Calculated properties

At the r2SCAN+rVV10 level, tetragonal Ra2PuS6 (P42/nmc) shows an electron effective mass for density of states calculations of 17 m₀, an effective density of states in the conduction band at 300 K of 1.7e+21 per cm³, a spacing of the two lowest conduction bands in the spin channel of the CBM of 0.12 eV, a hole eff. mass of 2.3 m₀, a hole density-of-states effective mass of 6.2 m₀ and an effective density of states for holes at T = 300 K of 3.9e+20 per cm³. At the r2SCAN+rVV10 level, Tl5Se2Cl (P4/ncc) shows an electron effective mass for density of states calculations of 0.43 m₀, an effective density of states in the conduction band at 300 K of 7e+18 per cm³, an energy of the next conduction band above the lowest one of 0.12 eV, a hole eff. mass of 0.25 m₀, a hole density-of-states effective mass of 0.26 m₀ and an effective density of states for holes at T = 300 K of 3.4e+18 per cm³. According to r2SCAN+U+rVV10, monoclinic ZnMn2Cl6 (C2/c) has an electron effective mass for density of states calculations of 2.3 m₀, an effective density of states in the conduction band at 300 K of 8.7e+19 per cm³, a spacing of the two lowest conduction bands in the spin channel of the CBM of 0.07 eV, a hole eff. mass of 4.4 m₀, a hole density-of-states effective mass of 5.3 m₀ and an effective density of states for holes at T = 300 K of 3.1e+20 per cm³. At the r2SCAN+rVV10 level, monoclinic Tl2Ac2HfS6 (C2/m) shows an electron effective mass for density of states calculations of 0.99 m₀, an effective density of states in the conduction band at 300 K of 2.5e+19 per cm³, an energy of the next conduction band above the lowest one of 0.36 eV, a hole eff. mass of 0.58 m₀, a hole density-of-states effective mass of 0.65 m₀ and an effective density of states for holes at T = 300 K of 1.3e+19 per cm³. According to r²SCAN, trigonal NaMg2RhH8 (P-3m1) has an electron effective mass for density of states calculations of 1.2 m₀, an effective density of states in the conduction band at 300 K of 3.2e+19 per cm³, an energy of the next conduction band above the lowest one of 2.16 eV, a hole eff. mass of 1.9 m₀, a hole density-of-states effective mass of 1.8 m₀ and an effective density of states for holes at T = 300 K of 6.2e+19 per cm³. At the r2SCAN+rVV10 level, rhombohedral Ge3H (R-3m) shows an electron effective mass for density of states calculations of 0.22 m₀, an effective density of states in the conduction band at 300 K of 2.6e+18 per cm³, an energy of the next conduction band above the lowest one of 0.50 eV, a hole eff. mass of 0.41 m₀, a hole density-of-states effective mass of 1.5 m₀ and an effective density of states for holes at T = 300 K of 4.6e+19 per cm³. At the r2SCAN+U level, tetragonal ZnFeSnO4 (P4122) shows an electron effective mass for density of states calculations of 0.27 m₀, an effective density of states in the conduction band at 300 K of 3.6e+18 per cm³, a spacing of the two lowest conduction bands in the spin channel of the CBM of 2.40 eV, a hole density-of-states effective mass of 24 m₀, an effective density of states for holes at T = 300 K of 3e+21 per cm³ and an energy offset ΔE to the next same-spin valence band of 0.00 eV. At the r²SCAN level, triclinic Ti2ON2 (P1) shows an electron effective mass for density of states calculations of 0.99 m₀, an effective density of states in the conduction band at 300 K of 2.5e+19 per cm³, an energy of the next conduction band above the lowest one of 0.56 eV, a hole eff. mass of 1.3 m₀, a hole density-of-states effective mass of 2.5 m₀ and an effective density of states for holes at T = 300 K of 9.6e+19 per cm³. At the r2SCAN+rVV10 level, BiCdInS4 (Imma) shows an electron effective mass for density of states calculations of 0.25 m₀, an effective density of states in the conduction band at 300 K of 3.1e+18 per cm³, an energy of the next conduction band above the lowest one of 0.45 eV, a hole eff. mass of 1.3 m₀, a hole density-of-states effective mass of 2.7 m₀ and an effective density of states for holes at T = 300 K of 1.1e+20 per cm³. According to r2SCAN+rVV10, orthorhombic Cs2LiCl3 (Cmcm) has an electron effective mass for density of states calculations of 0.48 m₀, an effective density of states in the conduction band at 300 K of 8.3e+18 per cm³, an energy of the next conduction band above the lowest one of 0.20 eV, a hole eff. mass of 3.5 m₀, a hole density-of-states effective mass of 5.1 m₀ and an effective density of states for holes at T = 300 K of 2.9e+20 per cm³. According to r²SCAN, monoclinic Nb2FeRuAs2 (Pm) has an electron effective mass for density of states calculations of 0.64 m₀, an effective density of states in the conduction band at 300 K of 1.3e+19 per cm³, an energy of the next conduction band above the lowest one of 0.00 eV, a hole eff. mass of 0.89 m₀, a hole density-of-states effective mass of 1.2 m₀ and an effective density of states for holes at T = 300 K of 3.3e+19 per cm³. At the r²SCAN level, rhombohedral Na4BiNp3S8 (R-3m) shows an electron effective mass for density of states calculations of 1.0 m₀, an effective density of states in the conduction band at 300 K of 2.7e+19 per cm³, a spacing of the two lowest conduction bands in the spin channel of the CBM of 0.00 eV, an E_CBM(opposite spin) − E_CBM of 0.13 eV, a hole eff. mass of 1.8 m₀ and a hole density-of-states effective mass of 4.4 m₀. At the r2SCAN+rVV10 level, monoclinic Ra2OAtF (C2/m) shows an electron effective mass for density of states calculations of 0.29 m₀, an effective density of states in the conduction band at 300 K of 3.8e+18 per cm³, an energy of the next conduction band above the lowest one of 1.45 eV, a hole eff. mass of 5.9 m₀, a hole density-of-states effective mass of 12 m₀ and an effective density of states for holes at T = 300 K of 1.1e+21 per cm³. According to r²SCAN, tetragonal SbBO4 (I41/amd) has an electron effective mass for density of states calculations of 0.30 m₀, an effective density of states in the conduction band at 300 K of 4.2e+18 per cm³, an energy of the next conduction band above the lowest one of 1.67 eV, a hole eff. mass of 2.0 m₀, a hole density-of-states effective mass of 3.1 m₀ and an effective density of states for holes at T = 300 K of 1.4e+20 per cm³. According to r²SCAN, monoclinic K3CuMg2Cl9 (C2/m) has an electron effective mass for density of states calculations of 3.6 m₀, an effective density of states in the conduction band at 300 K of 1.7e+20 per cm³, a spacing of the two lowest conduction bands in the spin channel of the CBM of 3.74 eV, a hole eff. mass of 2.8 m₀, a hole density-of-states effective mass of 5.9 m₀ and an effective density of states for holes at T = 300 K of 3.6e+20 per cm³. At the r2SCAN+rVV10 level, monoclinic RbAgBiBr6 (C2) shows an electron effective mass for density of states calculations of 11 m₀, an effective density of states in the conduction band at 300 K of 8.8e+20 per cm³, a spacing of the two lowest conduction bands in the spin channel of the CBM of 2.95 eV, a hole eff. mass of 6.6 m₀, a hole density-of-states effective mass of 4.9 m₀ and an effective density of states for holes at T = 300 K of 2.7e+20 per cm³.